Pt4InHf5 (C2/m) was studied in DFT-PBEsol, where its polycrystalline P-wave velocity equals 3.617 km s⁻¹, its isotropic aggregate VS equals 1.573 km s⁻¹ and its elastic-constant Debye temperature TD equals 192.9 K.
Within GFN1-xTB (tight binding), Cu7P (Fm-3m) is found to have a polycrystalline P-wave velocity of 3.982 km s⁻¹, an isotropic aggregate VS of 1.581 km s⁻¹ and an elastic-constant Debye temperature TD of 223.0 K.
Within DFT-HSE06, Sc4PAsBiSb (P2/m) is found to have a polycrystalline P-wave velocity of 5.075 km s⁻¹, an isotropic aggregate VS of 2.918 km s⁻¹ and an elastic-constant Debye temperature TD of 341.4 K.
Ni2CoFe3 (Pmmm) was studied in DFT-PBEsol, where its polycrystalline P-wave velocity equals 5.965 km s⁻¹, its isotropic aggregate VS equals 3.133 km s⁻¹ and its elastic-constant Debye temperature TD equals 472.4 K.
VCuAuAgTe4 (P222) was studied in DFT-PBEsol, where its polycrystalline P-wave velocity equals 2.591 km s⁻¹, its isotropic aggregate VS equals 1.411 km s⁻¹ and its elastic-constant Debye temperature TD equals 154.4 K.
ordered CaMg0.5Cd1.5Sb2 (Cm) was studied in DFT-PBEsol, where its polycrystalline P-wave velocity equals 3.687 km s⁻¹, its isotropic aggregate VS equals 2.038 km s⁻¹ and its elastic-constant Debye temperature TD equals 223.1 K.
Within DFT-PBEsol, ordered Ta2.5Nb1.5Al0.5Ga0.5Ge (P1) is found to have a polycrystalline P-wave velocity of 5.449 km s⁻¹, an isotropic aggregate VS of 3.115 km s⁻¹ and an elastic-constant Debye temperature TD of 403.9 K.
Within DFT-r2SCAN, ordered Ga0.5Al0.5Sb (Pmm2) is found to have a polycrystalline P-wave velocity of 4.535 km s⁻¹, an isotropic aggregate VS of 2.631 km s⁻¹ and an elastic-constant Debye temperature TD of 282.3 K.